La4NiPt3Sn2 (space group Cm), +1% biaxial strain in the (010) plane; r2SCAN; a-axis lattice constant: 8.709 Å; unit cell dimension b: 7.634 Å; unit-cell parameter c: 7.788 Å; density ρ: 9.599 g/cm^3; nearest-neighbor distance averaged over all atoms: 2.841 Å; distance from tin to the closest atom in its first coordination shell: 2.707 Å
Mg2 Mn1 Se3 (space group Imm2), two-up, one-down spin sequence; PBEsol; nearest-neighbor distance averaged over all atoms: 2.525 Å
Hg2 Rb1 Sb2 Tl1 (space group P-3m1), constrained to the CsTlHg2Sb2 lattice; vdW-DF2; calculated bandgap: 0.00 eV
In4 Pt1 (space group Im-3m); HSEsol (remark: doubtful); electronic DOS in a window of about ±0.2 eV centered on the Fermi energy: 0.466 states/eV per atom; Voigt–Reuss–Hill shear modulus: 27.30 GPa; E_VRH: 72.99 GPa; ν (Hill average): 0.337; longitudinal wave velocity of the polycrystalline aggregate: 3.525 km s⁻¹; polycrystalline transverse sound velocity: 1.748 km s⁻¹
Ag1 Ir3 Pt2 (space group Cm); PBEsol; mean atomic volume: 14.7 A^3/atom
Al5 As4 In2 P3 (space group R3m); PET-OMat-S (machine-learned potential); mean atomic volume: 23.9 A^3/atom
Fe7 Pd9 (space group I4/mmm); r2SCAN (remark: not the ground state); total magnetic moment per atom: 0.28 μB/atom
In1 N4 Sc3 (space group C2/c), (001)-plane biaxial strain: +3%, cell clamped out of plane; r2SCAN; m_h* (harmonic average over directions): 0.524 m₀; strain energy: 30.94 meV/atom; average in-plane stress (tensile positive): 13.58 GPa
In1 Ta8 (space group I4/mmm); r2SCAN; mean atomic volume: 18.4 A^3/atom
cubic perovskite BaNpO3; SevenNet-l3i5 (machine-learned potential); Voigt–Reuss–Hill shear modulus: 49.23 GPa; E_VRH: 129.8 GPa; elastic stiffness coefficient c11: 196.2 GPa; elastic stiffness coefficient c12: 80.44 GPa; elastic stiffness coefficient c44: 44.17 GPa; ν (Hill average): 0.318
C1 O1 Te1 (space group R3m), pressurized to 1 GPa; optB88-vdW; m_e*: 0.89 m₀
C1 Ge2 Si3 (space group Imm2), pressurized to 6 GPa; PET-OMAD-S (machine-learned potential); mean atomic volume: 15.9 A^3/atom
GaSe (gallium(II) selenide) (space group I4/mmm); LDA; electronic DOS in a window of about ±0.2 eV centered on the Fermi energy: 0.222 states/eV per atom; ⟨v_F⟩: 4.003 10⁵ m/s
Al1 La12 Sn3 (space group P4/mmm); LDA; calculated bandgap: 0.00 eV
Ag5 Al2 Y1 (space group I4/mmm); PBEsol; enthalpy of formation: -0.15 eV atom⁻¹
Ge1 N1 Ti2 (space group R-3m); PBEsol; enthalpy of formation: -1.28 eV atom⁻¹
C8H10N2O3 (space group Cc), at 4 GPa; r2SCAN+D3(BJ); lowest optical-branch frequency at the BZ center (negative for an imaginary mode): 77.21 cm-1
Ba2 K1 P2 Rb1 (space group P-4m2); AM05; mean atomic volume: 37.3 A^3/atom
Al7 Mo6 (space group R-3m); r2SCAN; a-axis lattice constant: 5.025 Å; unit-cell parameter c: 26.41 Å; density ρ: 6.594 g/cm^3; nearest-neighbor distance averaged over all atoms: 2.547 Å; distance from molybdenum to the closest atom in its first coordination shell: 2.490 Å; first-shell Mo bond distance (max.): 3.159 Å
Mo6 Ta2 Ti1 (space group P-31m); r2SCAN; a-axis lattice constant: 7.735 Å; unit-cell parameter c: 2.810 Å; density ρ: 11.24 g/cm^3; nearest-neighbor distance averaged over all atoms: 2.722 Å
Ga1 Mo1 Ni2 (space group P4/mmm); PBEsol; electronic DOS in a window of about ±0.2 eV centered on the Fermi energy: 0.803 states/eV per atom; ⟨v_F⟩: 3.798 10⁵ m/s
Ni3Sb2 (space group Ibam), +2% biaxial strain in the (001) plane; r2SCAN; mean atomic volume: 16.1 A^3/atom
PtAgSn6 (space group R-3); vdW-DF3-opt2; electronic DOS in a window of about ±0.2 eV centered on the Fermi energy: 0.476 states/eV per atom
Co1 Pt7 (space group I4/mmm); PBEsol+DMFT (remark: not the ground state); largest screened d-shell local moment in the paramagnetic phase: 1.871 Bohr magnetons; maximum instantaneous local moment of a d shell: 1.994 Bohr magnetons
Pb1 Pd8 Zn2 (space group C2/m); r2SCAN; electronic DOS in a window of about ±0.4 eV centered on the Fermi energy: 0.470 states/eV per atom
Mn2 Si1 V1 (space group P4/mmm), +3% equibiaxial strain in (001); vdW-DF2; orbital moment m_orb of the most strongly magnetic element: 0.013 Bohr magnetons; strain energy: 22.92 meV/atom; average in-plane stress (tensile positive): 9.997 GPa
Ga1 Na1 Se2 (space group Ibam); HSE06+D3; calculated min. direct gap: 2.826 eV; m_h* (harmonic average over directions): 0.591 m₀
F6 In1 Tl1 (space group R-3); TM (remark: doubtful); m_h* (harmonic average over directions): 2.310 m₀
Li2 Nb1 S4 V1 (space group P-6m2); PET-OMat-S (machine-learned potential); elastic stiffness coefficient c44: 46.34 GPa; ν (Hill average): 0.241; longitudinal wave velocity of the polycrystalline aggregate: 6.332 km s⁻¹; polycrystalline transverse sound velocity: 3.701 km s⁻¹; elastic-constant Debye temperature T_D: 493.1 K
Ge5Si3C6 (space group Cm); r2SCAN; mean atomic volume: 12.8 A^3/atom
Cu1 Mn1 Na1 Se2 (space group Cm), +0.8% equibiaxial strain in (001); HSE06; calculated bandgap: 1.78 eV
Fe2Pd6CuAg (space group Cm); PBEsol+DMFT; largest screened d-shell local moment in the paramagnetic phase: 2.892 Bohr magnetons; maximum instantaneous local moment of a d shell: 3.021 Bohr magnetons